Zr6IrZn [R-3] was studied in DFT-r2SCAN, where its V/N equals 20 Å3/atom.

Pt₁₂AgIn₃ [P4/mmm] was studied in DFT-r2SCAN, where its E_f equals -0.3 eV/atom.

LiAlMo2O8 [P-1] was studied in DFT-r2SCAN, where its EFG tensor eigenvalue Vzz for Li equals 0.07 ×10²¹ V/m², its (Vxx − Vyy)/Vzz at the Li site equals 0.97, its Li quadrupolar coupling constant CQ (absolute value) equals 0.068 MHz, its frequency of the uppermost Li NQR line equals 0.039 MHz, its EFG tensor eigenvalue Vzz for Al equals -0.84 ×10²¹ V/m² and its (Vxx − Vyy)/Vzz at the Al site equals 0.96.

Within DFT-r2SCAN, CaLaRh5As2 [P4/mmm] is found to have a width of the photon-energy range with hyperbolic dispersion of 0.00 eV and a mean ε2 over 800–2500 nm (interband only, no Drude term) of 39.

ScMg₂Pd₂Zn₂ [C2/m] was studied in DFT-r2SCAN, where its Fermi-level density of states equals 0.39 per eV per atom.

BaBeF4 [Pnma] was studied in DFT-r2SCAN, where its E_f equals -3.9 eV/atom.

LiZn2Mn3O8 [C2/m] was studied in r2SCAN+U, where its magnetic polarization J equals 0.83 T.

La₃Co₃Ag [P6₃/m] was studied in DFT-r2SCAN, where its total magnetic moment per atom equals 0.0 μB/atom.